Computed values

r²SCAN predicts that Ti5Pt3O (P6_3/mcm) has a ⟨V_Bader⟩(Ti) of 9.5 Å³, a ⟨V_Bader⟩(Pt) of 24.0 Å³ and a ⟨V_Bader⟩(O) of 10.1 Å³.
r²SCAN predicts that CsTlBe2F8 (C2/m) has a ⟨V_Bader⟩(Cs) of 36.7 Å³, a ⟨V_Bader⟩(Tl) of 14.7 Å³, a ⟨V_Bader⟩(Be) of 1.3 Å³ and a ⟨V_Bader⟩(F) of 16.1 Å³.
r2SCAN+rVV10 predicts that InSb2Te4 (Cmcm) has a ⟨V_Bader⟩(In) of 24.5 Å³, a ⟨V_Bader⟩(Sb) of 25.2 Å³ and a ⟨V_Bader⟩(Te) of 37.2 Å³.
r²SCAN predicts that Sc5Pt9Si7 (P-6) has a ⟨V_Bader⟩(Sc) of 10.6 Å³, a ⟨V_Bader⟩(Pt) of 22.1 Å³ and a ⟨V_Bader⟩(Si) of 11.9 Å³.